## Sn4Ge5Si5 (R3m), -2% biaxial strain in the (0001) plane
r²SCAN results
energy relative to the unstrained cell: 10.40 meV/atom
mean in-plane stress, positive in tension: -3.345 GPa

## cubic K2SnCl6 (Fm-3m), +2% biaxial strain in the (001) plane, other dimensions held
PET-OMat-S (machine-learned potential) results
energy relative to the unstrained cell: 1.840 meV/atom
mean in-plane stress, positive in tension: 0.461 GPa